[SOGGA] tetragonal Hf4 Mo1 Pd3(110) surface in P4/mmm, tetragonal, thickness t = 11.5 Å (remark: doubtful: it includes the strain energy of another functional's geometry): specific surface energy = 2.0 J/m²
[hybrid DFT (HSE06)] monoclinic B2 Ba2 Mg1 S6(100) surface in C2/m, monoclinic, thickness t = 5.0 Å: specific surface energy = 0.4 J/m²
[hybrid DFT (HSE06)] Sc3Sb2S in P-3m1, (10-10) surface, 13.6 Å film (remark: doubtful: it includes the strain energy of another functional's geometry): specific surface energy = 1.3 J/m²
[MACE-MPA-0 (machine-learned potential)] hexagonal As2 Ti6 Zn1(10-10) surface in P-62m, hexagonal, thickness t = 11.9 Å: specific surface energy = 1.5 J/m²
[PET-OMAD-S (machine-learned potential)] tetragonal Ge1 Te4 Zn2(101) surface in I-42m, tetragonal, thickness t = 5.3 Å: specific surface energy = 0.2 J/m²
[DFT (PBEsol)] monoclinic Ag1 S2 Sb1(001) surface in P2/c, monoclinic, thickness t = 10.8 Å: specific surface energy = 0.3 J/m²
[SevenNet-0 (machine-learned potential)] tetragonal Au2 Rh1 Sc1(100) surface in I4/mmm, tetragonal, thickness t = 9.7 Å: specific surface energy = 1.2 J/m²
[r2SCAN+SOC] tetragonal Ge2 La1 Pd1 Zn1(100) surface in I-4m2, tetragonal, thickness t = 6.3 Å (remark: doubtful: the cell's symmetry or starting geometry may have kept it from a lower structure): specific surface energy = 1.3 J/m²
[r2SCAN+D3(BJ)-ATM] Ca2ZnO3 in Immm, (100) surface, 9.7 Å film: specific surface energy = 1.7 J/m²
[WC] monoclinic Bi1 Se3 Sn1(010) surface in P21/m, monoclinic, thickness t = 4.0 Å (remark: doubtful: it includes the strain energy of another functional's geometry): specific surface energy = 0.4 J/m²
[MS-B86bl] tetragonal Hf1 N4 Ti2 Zr1(110) surface in P4mm, tetragonal, thickness t = 8.8 Å (remark: doubtful: it includes the strain energy of another functional's geometry): specific surface energy = 1.3 J/m²
[PET-OMat-S (machine-learned potential)] tetragonal Cu3 Ni4 Ti1(100) surface in I4/mmm, tetragonal, thickness t = 7.3 Å: specific surface energy = 2.0 J/m²
[DFT (PBEsol)] tetragonal Ag1 Mn1 Zn1(110) surface in P4/nmm, tetragonal, thickness t = 5.9 Å: specific surface energy = 1.7 J/m²
[hybrid DFT (HSE06)] CsSrBi in P4/nmm, (100) surface, 11.4 Å film: specific surface energy = 0.3 J/m²
[DFT (PBEsol)] triclinic B1 Cd1 Li1 O3(001) surface in P-1, triclinic, thickness t = 11.0 Å: specific surface energy = 0.3 J/m²
[DFT (r2SCAN)] hexagonal Ga1 N1 Nb2(10-10) surface in P63/mmc, hexagonal, thickness t = 10.8 Å (remark: doubtful: it includes the strain energy of another functional's geometry): specific surface energy = 2.4 J/m²